Calculated properties

| formula | symmetry | system | method | remark | net moment change per monovacancy (ΔM_vac) [Bohr magnetons] |
|---|---|---|---|---|---|
| Ni2Zn3 | No. 139 | V_Ni^0 | r²SCAN | - | 0.00 |
| Al32SbN31 | P-43m | neutral N vacancy | r²SCAN | - | 1 |
| Ba4Ir3Si20 | Pm-3n | neutral Ba vacancy | r²SCAN | - | 0.00 |
| Ti4NbOs | No. 12 | V_Nb^0 | r²SCAN | - | 6.2 |
| ErGeSe3 | R-3 | neutral Se vacancy | HSE06+D3 | 4f moments left out | 0.00 |
| CuAu4 | No. 166 | V_Cu^0 | r²SCAN | - | 0.00 |
| Ti5Ta3N8 | No. 229 | V_N^0 | r²SCAN | - | 0.00 |
| Si5As6O25 | No. 146 | V_O^0 | r²SCAN | - | 0.00 |
| La2AlRuO6 | No. 14 | V_O^0 | r²SCAN | - | 0.00 |
| HfAl8C7 | No. 166 | V_Al^0 | r²SCAN | - | 0.00 |
| Cs2Mo3Te4 | No. 221 | V_Te^0 | r²SCAN | - | 0.00 |
| Y4As2Se3 | No. 12 | V_Se^0 | r²SCAN | - | 0.00 |
| Li2GeO3 | No. 36 | V_Ge^0 | r²SCAN | - | 2 |
| MgSnBi2 | No. 122 | V_Mg^0 | r2SCAN+rVV10 | - | 0.00 |
| Sc3NiPt2 | No. 164 | V_Ni^0 | r²SCAN | - | 0.00 |
| B11C12N9 | No. 42 | V_N^0 | r²SCAN | - | 1 |